{"compound": "Sn(NMe2)4 adsorbed on Mo(110), with half a layer of O in threefold hollows (2×1)", "system": "coverage 0.89 per nm², intact", "method": "vdW-DF2", "shortest N-Mo bond length between adsorbate and surface [Å]": 2.41}